Within MACE-MPA-0+D3(BJ) (machine-learned potential), CsKTlTaSe₄ in I222 is found to have a cell volume per atom of 33.0 Å³/atom.